DFT results

When the reaction O-H* + Ru(tmm)(CO)3 → O-Ru(CO)3(tmm·H)* (Ru(tmm)(CO)3 = tricarbonyl(trimethylenemethane)ruthenium) at a full inhibitor layer of butylphosphonic acid (bound by BuPO3H2 + OH* → PC4H10O3* + H2O; 0.7 per nm²) on methylated amorphous SiO₂ with 2.8 Si-CH₃/nm² and 1.4 OH/nm² (model of SiOCH) (1.45 nm² supercell, gas pressure 10 Pa) is calculated with transition-state theory on rev-vdW-DF2//r2SCAN+rVV10 (remark: not checked against measurements; one patch of a glass that a learned potential made; the slab may have a lower form; with estimated vibrations), the Arrhenius activation energy E_a with the adsorbed state as initial state, T = 250 °C is 1.42 eV, the log10[k(250 °C)/s⁻¹] for the adsorbed precursor state reacting is -0.6, the log10 of the reverse rate constant in s⁻¹ at 250 °C is 4.5 and the log10 of forward reaction events per site per second at 250 °C, disregarding the reverse reaction is -10.1.